Calculated properties

compound, symmetry, case, functional, remark, result
monoclinic ZrO2(-111) hydroxylated to 4.5 bridged OH groups/nm², -, "surface Zr atom (bonded to 6 O, and to F of the adsorbate; 1.5 Å below the adsorbate-free surface's top heavy atom; one of 2 alike) beside intact adsorbed WF6, adsorbate coverage of 0.75 per nm²", PBEsol ΔSCF on r²SCAN+rVV10 geometries, "its lab check passed, but had no case like this; a bond of the surface opens; less sure for a transition metal in a compound", EB(Zr 3d5/2) − EB(substrate Zr 3d5/2) 0.20 eV
rock-salt CaO with 1 Be for Ca in 16 formula units, -, "stress-free, space group R3m, pseudocubic axes a ≤ b ≤ c", LDA, not checked against measurements; includes local shifts around the defects, mean Ca polar displacement ⟨ua⟩ 0.030 Å; mean Ca polar displacement ⟨ub⟩ 0.030 Å; average polar displacement of Ca along c 0.030 Å; P_ionic from formal oxidation states 14.0 μC/cm²
amorphous indium-zinc oxide (2:1 In:Zn), -, "Zn atom (bonded to 4 O; 3.19 Å from the defect) at an O vacancy with one H 4.4 Å away (charge -1; as H on metal; the missing O was bonded to 2 In and 2 Zn; the metals nearest to the vacant site are In at 1.8 Å, In at 2.0 Å, Zn at 2.2 Å, Zn at 3.2 Å and In at 3.5 Å)", LAK on r²SCAN geometries, "such values missed their lab check; a learned potential made the glass; the structure isn't a minimum in HSE06; it may ionize in a larger cell; metals trap two of the electrons, and in HSE06 such forms are almost never as stable as charge +1", ⁶⁷Zn quadrupole coupling constant (C_Q) 8.5 MHz
gas-phase formation of CoHCl and SiH3SiH2Cl from CoCl2 and Si2H6 via ligand exchange, -, -, CCSD(T)//ωB97X-D3(BJ), not checked against measurements, H(products) − H(reactants) at 298 K 73.5 kJ mol⁻¹
amorphous 5:1:6 indium-gallium-zinc oxide, -, "O atom (bonded to 2 In and 1 Ga; to 3 In and 1 Ga without the defect; 2.38 Å from the defect) at interstitial H (charge +1; as a hydroxyl; nearest metals In at 2.5 Å, In at 2.6 Å, In at 2.7 Å, Ga at 2.7 Å and Zn at 3.0 Å)", LAK on r²SCAN geometries, "such values missed their lab check; a learned potential made the glass; the sign means little, as η is near 1", ¹⁷O quadrupole coupling C_Q (eQV_zz/h) 3.87 MHz
bare amorphous HfO2 surface, -, "etch step CH3F(g) → CH3 (on 1 O) + F (on 1 Hf), with the surface's O-Hf formed, and Hf-O parted (CH3F breaking its C-F bond), A = 1.19 nm² per surface cell", ωB97M-V//r²SCAN+rVV10, not checked against measurements; one patch of a glass that a learned potential made, ΔE_ads before reaction (negative if bound) -1.08 eV; ΔE_rxn (separated reactants → product) -1.96 eV
elementary step SiF3N(CH3)2* → SiF2N(CH3)2* + F* on the Si-terminated (210) surface of HfSi (cell with b < c < a), -, -, harmonic transition-state theory on RPBE//rev-vdW-DF2, "the barrier may be too low, as DFT didn't follow the whole path; DFT didn't follow the whole path; the reactant is unbound in this method, so this means little", log10 kf(200 °C) in s⁻¹ 7.6; log10 kf(300 °C) in s⁻¹ 8.4; log10 kf(400 °C) in s⁻¹ 8.9
gaseous FeCl2(CO)4, -, name: tetracarbonyldichloroiron, binary-encounter-Bethe (BEB) theory on G0W0 levels//ωB97X-D3(BJ), not checked against measurements, peak total electron-impact ionisation cross-section 21.9 Å²; electron energy E_max at peak ionization cross section 88 eV
InGaZnO4, P2/m, "Si on Ga's site next to a vacancy of In, with its cations ordered, on the In site with 6 O neighbours at a mean 2.19 Å, net spin 2 μB at charge 0 and 1 μB at charge -1", DD-r²SCAN, one charge is never the lowest (negative U); the same atoms are lower as another defect, "generalized coordinate change ΔQ, charge states 0/-1 2.99 amu^½ Å; maximum atomic displacement between charge states 0 and -1 0.19 Å"
S diffusion along the coincidence interface of Cu(111) with Al-terminated wurtzite AlN(0001), -, "13:9 lattice match, 13.9° rotation, strains of -2.2% and -2.2% in AlN", r2SCAN, this method missed its lab check; an idealized interface, "migration barrier of the S_Cu–V_Cu complex in the [-101] direction 1.24 eV; migration barrier of the S_Cu–V_Cu complex in the [1-21] direction 1.24 eV; Em(S_i) along [-101], interstitial or interstitialcy 0.53 eV; Em(S_i) along [1-21], interstitial or interstitialcy 0.53 eV"
a-TeO2, -, "reaction Te-O + NH3 → Te-NH2 + H-O of one molecule with one Te-O bond, single representative site in the absence of the molecule, bond length 1.99 Å, bond angle 126° at O, nearest neighbors 4 O for the attacked Te and 2 Te for the leaving O", r²SCAN+rVV10, a learned potential made the glass, net atomic charge on the attacked Te (Bader) 2.36 e; AIM charge on the departing oxygen atom -1.16 e
wet-etch step in which aqueous HF2⁻ breaks the Si-Ge bond of the SiGe cluster model Si(GeH3)(OH)F-GeH3, -, "microsolvated by 3 extra waters, 1 mol/L etchant, associative route", ωB97M-V/SMD//B3LYP-D4, this method missed its lab check; the vibrations don't confirm a saddle, "Eel(TS2, Si–Ge cleavage) − Eel(separated reactants) -24.7 kJ mol⁻¹"